{"compound": "diamond cubic Si", "system": "boron at an interstitial site (Bᵢ), charge 0, spin 1/2, about Cs symmetry, nucleus: Si with 1 B at 1.98 Å and 3 Si at 2.36 to 2.52 Å, part of the defect, 1.98 Å from the atom with the most spin", "method": "DFT-HSE06", "remark": "this charge is never the stable one; the isotropic part lacks core polarization", "weakest principal silicon-29 hyperfine coupling [MHz]": -16.2, "intermediate-magnitude principal value of the ²⁹Si hyperfine tensor [MHz]": -18.8, "²⁹Si principal hyperfine coupling constant of largest magnitude [MHz]": -53.0}